First-principles data

With ωB97X-D3(BJ), we obtain for gaseous Sb(NCO)3⁺ (doublet, cation of: tris(isocyanato)antimony) a net atomic charge of antimony in the Hirshfeld scheme of 0.95 e, a Hirshfeld charge on each isocyanato ligand of 0.02 e, an integrated spin density on the Sb atom (Hirshfeld partitioning) of 0.39 and a Hirshfeld spin population on each isocyanato ligand of 0.20.
With ωB97X-D3(BJ), we obtain for gaseous SbCl3(SMe2) (name: trichloro(dimethyl sulfide)antimony) a net atomic charge of antimony in the Hirshfeld scheme of 0.44 e, an algebraically smallest Hirshfeld charge of an individual chlorine atom of -0.23 e, a maximum Cl partial atomic charge (Hirshfeld) of -0.17 e and a Hirshfeld charge on the dimethyl sulphide ligand of 0.14 e.